Simulation summary

With SCAN+rVV10, we obtain for Hf2Zr3BN4 (#12) (remark: doubtful: it includes the strain energy of another functional's geometry) an energy of mixing from Hf5BN4 and Zr5BN4 in the I4/m structure of 2.291 meV/atom.